{"compound": "aqueous acid hydrolysis with H3O⁺ of the Ti–O bond of TiF3–OSi(OH)3 (cluster model of Ti silicate)", "system": "3 further explicit waters, etchant at 1 mol/L, hydrolysis", "method": "LC-ωPBE-D3(BJ)/SMD//B3LYP-D4", "remark": "this method missed its lab check; includes the metal's uptake of water; the metal may hold too few waters; forms with a further bridge, which can be much lower, were left out", "ΔG(separated reactants → reactant complex) at 25 °C [kJ mol⁻¹]": -1.8, "ΔG_TS relative to the free reactants for Ti–O bond scission at 25 °C [kJ mol⁻¹]": 48.3, "relative Gibbs energy of the post-reaction complex (25 °C, separated reactants as zero) [kJ mol⁻¹]": -0.9}
{"compound": "initial complex of WHBr4 with AlH3 on the gas-phase ligand-exchange pathway to WH2Br3 + AlH2Br", "system": "doublet", "method": "ωB97X-D3(BJ)", "fragment spin population of reactant 1": 1.00}
{"compound": "a Ge vacancy near the interface of HfO2/SiO2 on Si0.75Ge0.25(001) strained to Si", "system": "3.1 Å into the Si0.75Ge0.25 from interface 4, the lower (001) face of Si0.75Ge0.25 against SiO2, at a site bonded to 2 Ge + 2 Si", "method": "HSE06 hybrid DFT", "remark": "one site in one model; not converged with the cell's size; this method missed its lab check", "Franck–Condon (vertical) charge transition level, +1 → 0, above the Si0.75Ge0.25 valence band edge [eV]": 0.24, "E_rel (q: +1 → 0, after the vertical transition) [eV]": 0.21, "mass-weighted structural difference between the equilibrium geometries in charge states +1 and 0 [amu^½ Å]": 6.6}
{"compound": "In-Ga-Zn oxide (amorphous, 2:1:2 metal atomic ratio)", "system": "O atom (bonded to 3 In and 1 Zn; 3.00 Å from the defect) at interstitial H (charge -1; as H on metal; nearest metals Ga at 1.6 Å, Ga at 1.9 Å, Zn at 3.1 Å, In at 3.1 Å and Ga at 3.4 Å)", "method": "r2SCAN meta-GGA", "remark": "such values missed their lab check; a learned potential made the glass; usually not the lowest form at this charge; includes a lasting rearrangement of the glass; the sign means little, as η is near 1", "¹⁷O quadrupolar coupling constant C_Q [MHz]": 2.45, "quadrupolar asymmetry parameter η_Q": 0.96}
{"compound": "amorphous In-Ga-Zn oxide (In:Ga:Zn = 5:1:6)", "system": "O atom (bonded to 1 In and 2 Ga at 1.85 to 2.14 Å), defect-free, quenched sample 5", "method": "LAK on r²SCAN geometries", "remark": "such values missed their lab check; a learned potential made the glass", "¹⁷O quadrupolar coupling constant C_Q [MHz]": 4.02}
{"compound": "a-GaZnO (Ga:Zn = 1:2)", "system": "O atom (bonded to 1 Ga and 2 Zn; 3.54 Å from the defect) at interstitial H (charge -1; as a hydroxyl; nearest metals Ga at 2.4 Å, Ga at 2.6 Å, Zn at 2.6 Å, Zn at 2.8 Å and Zn at 3.0 Å)", "method": "r2SCAN meta-GGA", "remark": "not checked against measurements; a learned potential made the glass; metals trap two of the electrons, and in HSE06 such forms are almost never as stable as charge +1; without the cell's charged background, about 0.2 eV higher per unit of positive charge; with the core hole its sign may differ", "initial-state ΔBE(O 1s) vs. the O mean in the defect-free film [eV]": -0.29, "initial-state oxygen 1s core-electron binding energy minus that of the same atom without the defect [eV]": 0.03}
{"compound": "AlP (F-43m) with Mg on 1.56% of the Al sites (3.8×10²⁰ cm⁻³)", "system": "periodic array of neutral dopants, at the undoped r2SCAN lattice, no spin-orbit coupling", "method": "LAK on r²SCAN geometries", "remark": "the same calculation in HSE06 missed its lab check", "hole conductivity effective mass [m_0]": 0.798, "Drude plasma frequency [eV]": 0.811}
{"compound": "gas-phase ligand exchange Ir(cod)Cp + AlH3 → IrH(cod) + AlH2Cp", "system": "cod: 1,5-cyclooctadiene", "method": "ωB97M-V//ωB97X-D3(BJ)", "remark": "not checked against measurements", "Δ_rH(298 K) [kJ mol⁻¹]": 152.8, "reaction free energy ΔG at 100 °C and 1 bar [kJ mol⁻¹]": 134.8, "reaction free energy ΔG at 200 °C and 1 bar [kJ mol⁻¹]": 129.8, "reaction free energy ΔG at 300 °C and 1 bar [kJ mol⁻¹]": 124.8, "reaction free energy ΔG at 400 °C and 1 bar [kJ mol⁻¹]": 119.7}